First-principles data

PBEsol ΔSCF on r2SCAN+rVV10 geometries predicts that a surface Hf atom (bonded to 4 F and 4 O; 2.2 Å below the adsorbate-free surface's top heavy atom) beside intact adsorbed SiH2(NHtBu)2 on fluorinated monoclinic HfO2(-111), with 18.3 F per nm² (coverage 0.76 per nm²) (remark: its lab check passed, but had no case like this; the surface is metastable, as it has a lower form; its calibration, in a metal, may not carry over; a bond of the surface opens; less sure, as electrons probably drifted into a level that the hole pulls down; less sure for a transition metal in a compound) has an EB(Hf 4f7/2) (adsorbate-free surface E_vac = 0, calibrated to one experimental line) of 24.28 eV.